First-principles data

Calculations on O3SrV [P2_1/m, No. 11] with PBEsol+DMFT yield a highest long-lived on-site d-electron moment in the paramagnetic (PM) phase of 1.000 μB and a largest unscreened (instantaneous) d-shell local moment of 1.580 μB.

Calculations on a (110)-oriented film of platinum monosilicide (thickness: approx. 8 Å) with DFT (PBEsol) yield a density of states N(E) averaged over approximately EF ± 0.2 eV of 0.368 states/eV per atom.

Calculations on B at the Cu position (site 1 of 2) in triclinic Cu3Nb2O8 [P-1, #2] (1/6 substitution) with BEEF-vdW (remark: not the ground state) yield a total spin moment per cell of 4 μB and a largest atomic spin magnetic moment of 0.576 μB.

With r2SCAN meta-GGA, we obtain for Ga3Nb4Ta [I4/mcm, No. 140] a lattice parameter a of 10.27 angstrom, a c of 5.104 angstrom, a theoretical density of 9.401 g/cm3, an average nearest-neighbor distance of 2.678 angstrom and a separation of the closest pair of atoms of 2.552 angstrom.

Calculations on As substituting for S (site 1 of 2) in Ag2Al2S3Te [C2] (1 in 12) with r2SCAN meta-GGA yield a lattice parameter a of 12.29 angstrom, a lattice parameter b of 5.741 angstrom, a c of 5.999 angstrom, a ⟨dNN⟩ (dopant site, 4-fold coordination) of 2.475 angstrom and a relative change in volume per atom of 0.863 %.

With DFT (PBEsol), we obtain for AlBi2O6Sc (010) [P2_1/c, No. 14] (11.2 Å thick) a specific surface energy of 0.98 J m⁻².

With N12, we obtain for CuInPdRh [F-43m, No. 216] a density of states N(E) averaged over approximately EF ± 0.4 eV of 0.328 states/eV per atom.

With HSE06 hybrid DFT, we obtain for P4Ti [Cmmm, No. 65] a density of states N(E) averaged over approximately EF ± 0.4 eV of 0.310 states/eV per atom, a Voigt–Reuss–Hill shear modulus of 72.85 GPa, a Hill Young's modulus EH of 179.9 GPa, a Hill-averaged Poisson ratio of 0.235, a longitudinal acoustic velocity (polycrystalline average) of 7.662 km/s and a vt (polycrystal) of 4.511 km/s.

With MS-PBEl, we obtain for Va_Ge^0 (next to 2 Ge, 2 Pd and 4 Pt) in Ge3PdPt7Si5 [Pm, No. 6] (32-atom cell, chemical potentials of the pure elements) (remark: doubtful: it includes the strain energy of another functional's geometry) an E_f of 0.96 eV.

Calculations on Sn_Ge (next to 1 Ge, 3 Pd and 5 Zr) in Ge2PdZr2 [C2/m, No. 12] (1-in-12 replacement) with HSE06 hybrid DFT yield a substitution energy of 0.99 eV.

With revTPSS, we obtain for a neutral V vacancy in Cu3VS4 [I-42m] (32-atom cell) (remark: doubtful: the moment doesn't fit the electron count, so bands are partly filled on this k-mesh) a calculated electronic gap between occupied and empty levels of 0.000 eV.

Calculations on GaRhSr (101) [P4/nmm, No. 129] (15.0 Å thick) with r2SCAN+SOC (remark: doubtful: it includes the strain energy of another functional's geometry) yield a specific surface energy of 1.06 J m⁻².

With r2SCAN meta-GGA, we obtain for Pb_In (12-fold site) in In6Rh5 [Immm, No. 71] (dopant: Pb, 16.7%) a density of states N(E) averaged over approximately EF ± 0.4 eV of 0.451 states/eV per atom.

With r2SCAN+D3(BJ)-ATM, we obtain for Ge_O in burnt lime (1-in-27 replacement) a total spin moment per cell of 2 μB and a largest atomic spin magnetic moment of 0.846 μB.

With PET-OMat-S (machine-learned potential), we obtain for Ta2W (001) [Cmcm, No. 63] (9.2 Å thick) a specific surface energy of 2.57 J m⁻².

With BEEF-vdW, we obtain for AlNiYb [P-62m, No. 189] (remark: doubtful: it includes the strain energy of another functional's geometry) a ΔHf of -0.43 eV atom⁻¹.

Calculations on Ag2AlBSe4 [I-4] with r2SCAN meta-GGA yield a lattice parameter a of 5.872 angstrom and a c of 10.14 angstrom.

With HSE06 hybrid DFT, we obtain for As3GaIn3N (010) [Cm, No. 8] (8.1 Å thick) a conduction band minimum below the vacuum level of 4.17 eV.

Calculations on AgAuLaPd [R3m, No. 160] with r2SCAN meta-GGA yield a density of states N(E) averaged over approximately EF ± 0.4 eV of 0.388 states/eV per atom.

Calculations on Va_Ni^0 (site 3 of 3) in Al6Ni5Pt [Pmmm, No. 47] (24-atom supercell) with MS-B86bl yield a density of states N(E) averaged over approximately EF ± 0.4 eV of 0.395 states/eV per atom.

Calculations on Nb2Se (100) [C2/m, No. 12] (13.9 Å thick) with vdW-DF-cx yield a workfunction of 3.79 eV.

With HSE06 hybrid DFT, we obtain for the (100) surface of TaWN [P4/nmm] (6.1 Å film) a density of states N(E) averaged over approximately EF ± 0.2 eV of 0.516 states/eV per atom.

Calculations on CdHgS2 (100) [Pna2_1, No. 33] (7.2 Å thick) with DFT (PBEsol) yield an ionization potential of 5.73 eV.

Calculations on Al4MoRu [Cmmm, No. 65] with r2SCAN meta-GGA yield a density of states N(E) averaged over approximately EF ± 0.2 eV of 0.863 states/eV per atom.

With r2SCAN+SOC, we obtain for Va_Y^0 in AuRh3Y2 [R-3m, No. 166] (24-atom supercell) a density of states N(E) averaged over approximately EF ± 0.4 eV of 0.720 states/eV per atom.

Calculations on Au_Pd in Ag3Hf2Pd [P4mm, No. 99] (1-in-4 replacement) with GAM yield a density of states N(E) averaged over approximately EF ± 0.4 eV of 0.469 states/eV per atom.

With DFT (PBEsol), we obtain for Cu2Hf3PtZn3 (10-10) [P-62m, No. 189] (17.7 Å thick) a specific surface energy of 2.28 J m⁻².

With r2SCAN+D3(BJ), we obtain for Al2S2Se [C2/m, No. 12] a lattice parameter a of 19.59 angstrom, a lattice parameter b of 3.565 angstrom, a c of 6.021 angstrom, a theoretical density of 3.118 g/cm3, an average nearest-neighbor distance of 2.286 angstrom and a conventional-cell β of 93.10 degrees.

Calculations on Ag2AlBO4 (100) [I-4, No. 82] (9.6 Å thick) with r2SCAN meta-GGA yield an ionization potential of 5.49 eV.

With r2SCAN+D3(BJ), we obtain for S4SeSn2TeTi [Cm, No. 8] a ΔHf of -0.73 eV atom⁻¹.

Calculations on Va_Co^0 in CoPTa4 [P4/mcc, No. 124] (24-atom supercell) with r2SCAN meta-GGA yield a density of states N(E) averaged over approximately EF ± 0.4 eV of 0.735 states/eV per atom.

Calculations on Cd_Au in AuY3Zn2 [P-3m1, No. 164] (1-in-6 replacement) with DFT (PBEsol) yield a density of states N(E) averaged over approximately EF ± 0.4 eV of 0.836 states/eV per atom.